compound, space group, functional, splitting of the top two valence bands [eV]
Cs2BaHgF6, Fm-3m, r²SCAN, 0.00
orthorhombic Cs2CdGeS4, "Fddd, no. 70", r²SCAN+rVV10, 0.06
trigonal CsTl3(SeO3)2, "P-3, no. 147", r²SCAN, 0.73
tetragonal PbHg2S2I2, "P4/mbm, no. 127", r²SCAN+rVV10, 0.00
C12H14BrNO2, P21, r²SCAN+rVV10, 0.07
trigonal ThAg2P2, "P-3m1, no. 164", r²SCAN, 0.00
RbYSeS, P63mc, r²SCAN+rVV10, 0.00
monoclinic KTaCl6, "C2/c, no. 15", r²SCAN+rVV10, 0.00
GeF3, Fm-3m, r²SCAN, 1.98
MgZn3W4O16, P2, r²SCAN, 0.01
C10H16N10OS2, P-1, r²SCAN+rVV10, 0.05
monoclinic SrZr2F10, "C2/c, no. 15", r²SCAN, 0.00
monoclinic BiZnF5, "P21/c, no. 14", r²SCAN, 0.00
trigonal RaRe2O8, "P-3m1, no. 164", r²SCAN+rVV10, 0.00
monoclinic Cd3(TeO3)2Cl2, "C2/m, no. 12", r²SCAN+rVV10, 0.32
Rb2NaSc3F12, R-3m, r²SCAN, 0.00
tetragonal CsInCl4, "I41/a, no. 88", r²SCAN+rVV10, 0.00
monoclinic Ca6Sb2AsP, "P21/c, no. 14", r²SCAN+rVV10, 0.02
monoclinic KLiZn2Br6, "C2/c, no. 15", r²SCAN+rVV10, 0.00
rhombohedral Sr6HoSc(BO3)6, "R-3, no. 148", r²SCAN, 0.00
tetragonal Cs2TlCa2Cl7, "I4/mmm, no. 139", r²SCAN+rVV10, 0.00
C10H10F2O4S2, P-1, r²SCAN+rVV10, 0.23
YScCF2, P3m1, r²SCAN, 0.00
monoclinic P2NHF4, "P21/c, no. 14", r²SCAN+rVV10, 0.00